Simulation summary

| formula | symmetry | case | functional | remark | result |
|---|---|---|---|---|---|
| CuC2N3 | Cmcm | Sn substituting for Cu, 1 in 6 | r2SCAN+D3(BJ) | - | computed gap between the highest occupied and lowest unoccupied levels 0.000 eV |
| alpha-iron | - | Al at a substitutional site, site fraction 1/32 | PBEsol | - | unit-cell parameter a 2.792 Å; average nearest-neighbor distance at the 8-coordinate dopant site 2.462 Å; volumetric strain based on volume per atom 0.559 % |
| Mg3Zr | P63/mmc | neutral Mg-site vacancy, in the zirconium-rich limit, using a cell of 24 atoms | HSE06 | doubtful: it includes the strain energy of another functional's geometry | energy of formation 2.14 eV |
| Mg4YAu5 | P4/mmm | Au-site Zn (site 1 of 3), site fraction 1/20 | PBEsol | - | density of states within about 0.4 eV of the Fermi energy 0.380 states/eV per atom |
| Mg2C3 | Pnnm | (001) surface, 9.3 Å film | HISS | - | computed minimum direct band gap 1.950 eV |
| CaY4Rh5 | P4/mmm | (101) surface, 10.0 Å film | r²SCAN | - | surface formation energy 1.78 J m⁻² |
| V3WAl2C2 | P3m1 | Nb substituting for V (site 3 of 3), 1 in 12 | HSE12 | - | density of states within about 0.4 eV of the Fermi energy 0.380 states/eV per atom |
| Sr4Sb2O | I4mm | - | PBEsol | - | computed band-gap energy 0.88 eV |
| Cd3Se2Te | Fdd2 | - | r2SCANh | - | computed largest E_g near the Fermi energy 1.524 eV; computed gap between the highest occupied and lowest unoccupied levels 1.524 eV |
| CaCuBi | P-62m | (10-10) facet, 18.6 Å thick layer | r²SCAN | - | average nearest-neighbor distance ⟨d_NN⟩ 2.865 Å; separation of the film's two opposite outermost atomic planes 17.89 Å; shortest interatomic contact 2.503 Å |
| Ta3NbV2C3 | Cm | - | r2SCAN+SOC | - | density of states within about 0.4 eV of the Fermi energy 0.374 states/eV per atom |
| Heusler NbCo2Al | Fm-3m | Ir substituting for Co, 1 in 16 | MACE-MPA-0 (machine-learned potential) | - | substitution energy E_sub -0.41 eV |